Simulation summary

According to DFT-HSE06, a substitutional cadmium impurity at the gallium site in SrAu2ZnGa (space group I-4m2, #119) (sublattice concentration 1/5) has a substitution energy E_sub of 0.26 eV.

At the HISS level, TbAl2Ge2 (space group P-3m1, #164) shows a maximum site-projected spin moment of 5.538 μ_B.

At the rev-vdW-DF2 level, Y6Si2CI6 (space group C2/m, #12) shows a computed bandgap energy of 0.22 eV.

According to r²SCAN+SOC, Ti3Co2Cu3 (space group P-62m, #189) has an electronic density of states near the Fermi level (within about 0.4 eV) of 0.629 states/eV per atom.

According to MACE-MPA-0 (machine-learned potential), a neutral Li vacancy (site 2 of 3) in Li5HF4 (space group R-3m) (40-atom cell, from the pure elements) has an E_f of 2.05 eV.

At the DFT-r2SCAN level, neutral antisite gold on the nickel sublattice in Ni4AuS8 (space group F-43m, #216) (26 atoms per supercell) shows an average outward movement of the atoms coordinating the defect site of 0.171 angstrom and a greatest distance moved by any host atom of 0.202 angstrom.

According to DD-r²SCANH, a substitutional mercury impurity at the zinc site in Cd2ZnSSe2 (space group P3m1, #156) (sublattice concentration 1/4) has a computed largest eigenvalue gap in the neighborhood of the Fermi level of 1.987 eV and a computed ε(lowest unoccupied) − ε(highest occupied) of 1.987 eV.

According to DFT-HSE06, a neutral O vacancy (site 5 of 7) in MgZn6O7 (space group R3m) (42-atom cell, from the pure elements) (remark: doubtful: it includes the strain energy of another functional's geometry) has an E_f of 3.99 eV.

At the vdW-DF2 level, a (010)-oriented surface of Ag2S3 (space group Fdd2, #43) (12.3 Å slab) shows a computed bandgap energy of 1.22 eV.

At the DFT-r2SCAN level, a (11-20)-oriented surface of Ba2CuZn (space group R3m, #160) (4.5 Å slab) shows a work function of 2.42 eV.

According to DFT-HSE06, the (100) surface of InAl2Sb3 (space group C2) (6.7 Å film) has a computed bandgap energy of 0.67 eV.

According to DFT-PBEsol, Cu4ZnHgSn2Se4Te4 (space group Amm2) has a formation energy per atom of -0.21 eV per atom.

At the r²SCAN+rVV10 level, ordered HfTaSeTe2.5S0.5 (space group Cm, #8) (remark: doubtful: the cells may differ in a second way, such as a distortion that only some of them made, so their differences needn't come from the stated change) shows an electronic density of states near the Fermi level (within about 0.4 eV) of 0.324 states/eV per atom and a mixing enthalpy with respect to Pm HfTaSeTe3 and Pm HfTaSeS3 of 0.684 meV atom⁻¹.

According to GAM, Hf substituting for Ca (10-fold site) in Ca3SiO (space group Imma) (1 in 18) (remark: doubtful: it includes the strain energy of another functional's geometry) has a substitution energy E_sub of 1.65 eV.

At the DFT-r2SCAN level, a substitutional boron impurity at the silicon site (site 2 of 8) in SnGe2Si4 (space group C2, #5) (sublattice concentration 1/16) shows a length of lattice vector a of 5.588 angstrom, a unit-cell parameter b of 39.72 angstrom, a lattice parameter c of 3.951 angstrom, an average distance from the dopant site to its 4 nearest neighbors of 2.136 angstrom and a relative change in volume per atom of -2.965 %.

According to vdW-DF3-opt1, a (100)-oriented surface of AlB2P2As (space group C2, #5) (5.1 Å slab) has a VBM depth below vacuum of 5.21 eV.

According to vdW-DF2, La3Pt4Ge2 (space group C2/m, #12) (remark: doubtful: it includes the strain energy of another functional's geometry) has a formation energy per atom of -1.01 eV per atom.

According to r²SCAN+D3(BJ)-ATM, a neutral O vacancy (site 1 of 2) in Zr8C4O3 (space group C2/m) (30-atom cell, from the pure elements) has an E_f of 5.35 eV.

According to rVV10, Hf2Zr2VSe10 (space group C2/m) has a formation energy per atom of -1.14 eV per atom.

According to DFT-HSE06, a (110)-oriented surface of Ir3CoSi2 (space group Pmc21, #26) (10.4 Å slab) has an electronic density of states near the Fermi level (within about 0.2 eV) of 0.309 states/eV per atom, a spin polarization near the Fermi level of 11.98 % and a maximum site-projected spin moment of 2.156 μ_B.

At the AM05 level, a neutral Ti-on-Si antisite (next to 4 Si, 2 Ta and 2 Ti) in ZrTiTa2Si8 (space group Amm2) (36-atom cell) shows an electronic density of states near the Fermi level (within about 0.4 eV) of 0.440 states/eV per atom.

At the DFT-r2SCAN level, a neutral nitrogen vacancy (next to 3 In, 2 Sc and 1 Y) in YSc2In3N6 (space group Cm, #8) (24 atoms per supercell) shows an average outward movement of the atoms coordinating the defect site of 0.024 angstrom and a greatest distance moved by any host atom of 0.122 angstrom.

At the DFT-r2SCAN level, a (100)-oriented surface of KAgSe (space group P4/nmm, #129) (13.3 Å slab) shows a VBM depth below vacuum of 3.66 eV.

According to PET-OMat-S (machine-learned potential), a (10-11)-oriented surface of Ni2H (space group P-3m1, #164) (9.6 Å slab) has an E_surf of 1.54 J/m².